First-principles data

[HSE] ZnGaInO₄ (space group P2/m, no. 10), W-vacancy pair (W(In)–Va(In)), Ga and Zn ordered in rows, charge +2, spin 1, on the In site with 6 O at a mean 2.19 Å and the In site with 6 O at a mean 2.19 Å, about C2 symmetry, nucleus: Ga with 5 O at 1.87 to 2.21 Å, 3.83 Å from the atom with the most spin, mean of 2 alike (remark: the isotropic part lacks core polarization): principal value of A(⁶⁹Ga) closest to zero = -2.87 MHz, gallium-69 hyperfine parameter along the principal axis of second-strongest coupling = -3.31 MHz, gallium-69 hyperfine parameter along the principal axis of strongest coupling = -3.56 MHz
[HSE] GaN, N-N pair (Nᵢ–Nᵢ), charge +1, spin 1/2, about C1 symmetry, nucleus: Ga with 4 N at 1.85 to 2.01 Å and 2 Ga at 2.72 to 2.73 Å, 1.85 Å from the atom with the most spin (remark: the isotropic part lacks core polarization): principal value of A(⁶⁹Ga) closest to zero = 39.5 MHz, gallium-69 hyperfine parameter along the principal axis of second-strongest coupling = 43.4 MHz, gallium-69 hyperfine parameter along the principal axis of strongest coupling = 52.8 MHz
[HSE] Si, Ga-C pair (Ga(Si)–Cᵢ), charge 0, spin 1/2, about C2v symmetry, nucleus: Ga with 1 C at 1.92 Å and 2 Si at 2.32 Å, part of the defect, 1.92 Å from the atom with the most spin (remark: the isotropic part lacks core polarization): principal value of A(⁶⁹Ga) closest to zero = -99.9 MHz, gallium-69 hyperfine parameter along the principal axis of second-strongest coupling = -102 MHz, gallium-69 hyperfine parameter along the principal axis of strongest coupling = -102 MHz
[HSE] zinc-blende GaAs (space group F-43m), interstitial N, charge 0, spin 1/2, about C2v symmetry, nucleus: Ga with 1 N at 1.92 Å and 3 As at 2.42 to 2.56 Å, 3.01 Å from the atom with the most spin, mean of 2 alike (remark: the isotropic part lacks core polarization): principal value of A(⁶⁹Ga) closest to zero = 134 MHz, gallium-69 hyperfine parameter along the principal axis of second-strongest coupling = 134 MHz, gallium-69 hyperfine parameter along the principal axis of strongest coupling = 151 MHz
[HSE] beta-Ga2O3 (space group C2/m), Ge on Ga's site next to a vacancy of Ga, charge -1, spin 1/2, on the Ga site with 4 O at a mean 1.84 Å and the Ga site with 4 O at a mean 1.84 Å, about Cs symmetry, nucleus: Ga with 6 O at 1.91 to 2.05 Å, 2.05 Å from the atom with the most spin, mean of 2 alike (remark: this charge is never the stable one; the isotropic part lacks core polarization): principal value of A(⁶⁹Ga) closest to zero = -81.9 MHz, gallium-69 hyperfine parameter along the principal axis of second-strongest coupling = -85.5 MHz, gallium-69 hyperfine parameter along the principal axis of strongest coupling = -86.1 MHz
[HSE] GaP, Ga interstitial (Gaᵢ), charge 0, spin 1/2, about Cs symmetry, nucleus: Ga with 4 P at 2.33 to 2.38 Å, 2.93 Å from the atom with the most spin (remark: this charge is never the stable one; the state is in doubt; the isotropic part lacks core polarization): principal value of A(⁶⁹Ga) closest to zero = 74.0 MHz, gallium-69 hyperfine parameter along the principal axis of second-strongest coupling = 74.0 MHz, gallium-69 hyperfine parameter along the principal axis of strongest coupling = 75.6 MHz